DFT results

When CH3C(C)C(CH)O_ads on ruthenium (0001) is calculated with rev-vdW-DF2, the shortest C–Ru bond length between adsorbate and surface is 1.98 Å, the longest intra-adsorbate C-C bond length is 1.52 Å, the carbon–hydrogen bond length in the adsorbate is 1.14 Å and the carbon–oxygen bond length in the adsorbate is 1.22 Å.